ordered Ga0.8Al0.2Sb (space group Cm), +1.6% biaxial strain parallel to (11-20) / r2SCAN meta-GGA / volume per atom 29.7 Å³ per atom